Simulation summary

Formula & Space group & Case & Theory & Remark & Result & lab value \\
\hline
Pt1 Ta1 & - & (110) thin film, approximately 9 Å in thickness, {11-22}-oriented in the parent hexagonal frame, nickel in place of the outermost platinum & GGA-PBEsol & - & average nearest-neighbour interatomic distance 2.644 Å; vertical distance between the top and bottom atoms 7.783 Å; nearest-neighbour distance from a substitution site to the rest of the slab 2.488 Å & - \\
Cu3Au-type ZrPt3 & - & (111) face, d_slab = 4.6 Å & GGA-PBEsol & - & mean density of states in a window of roughly ±0.2 eV centred on EF 1.016 states/eV per atom & - \\
cubic Cr2 W1 & Fd-3m, no. 227 & V_Cr×, Cr-rich limit, 24-atom supercell & AM05 & doubtful: it includes the strain energy of another functional's geometry & formation enthalpy 2.1 eV & - \\
tetragonal ordered Sr0.5Ca0.5S2 & P4/nbm, no. 125 & - & r²SCAN & - & formation energy per atom -1.6 eV/atom & - \\
orthorhombic La1 Sn1 & Cmcm, no. 63 & (001) face, d_slab = 11.0 Å & HSE & - & calculated E_gap 0.0 eV & - \\
BaSiO3 & R-3m & - & revTPSS & doubtful: it includes the strain energy of another functional's geometry & formation energy per atom -2.9 eV/atom & BaSiO3 (P212121): formation enthalpy = -1623.6 kJ/mol, or -3.3655 eV/atom (298 K) \\
MnPdNiGa & I-4m2 & - & PET-OMat-S (machine-learned potential) & without LO-TO splitting & highest-frequency Γ mode without LO–TO splitting 234 cm^-1 & - \\
tetragonal Cs2 Sn1 Te4 Zn1 & I-42m, no. 121 & - & DFT-LDA & - & C33 57.68 GPa; C44 9.85 GPa; Voigt-Reuss-Hill Poisson ratio ν_VRH 0.285; aggregate compressional wave velocity VP 2.570 km s⁻¹; transverse acoustic velocity vT in polycrystalline form 1.409 km s⁻¹; Debye temperature from elastic constants 142.2 K & - \\
monoclinic Ga1 Ni8 Y3 & Cm, no. 8 & Ga_Y× (next to 1 Ga, 12 Ni and 3 Y), 36-site supercell, all Δμ = 0 relative to the elemental phases & HSE & doubtful: it includes the strain energy of another functional's geometry & formation enthalpy 0.5 eV & - \\
trigonal Ag1 Au2 Sr1 Zn2 & P-3m1, no. 164 & (10-10) face, d_slab = 15.4 Å & DFT-LDA & doubtful: it includes the strain energy of another functional's geometry & γ_surf 1.2 J/m2 & - \\
orthorhombic La2 Mg4 Pd1 Pt1 & Amm2, no. 38 & (010) face, d_slab = 8.5 Å & WC & - & mean density of states in a window of roughly ±0.2 eV centred on EF 0.773 states/eV per atom & - \\
orthorhombic ordered AuBr0.5I0.5 & Cmme, no. 67 & Zn_Au (6-fold site), 1 of 16 replaced & SevenNet-l3i5+D3(BJ) (machine-learned potential) & - & substitutional energy -0.8 eV & - \\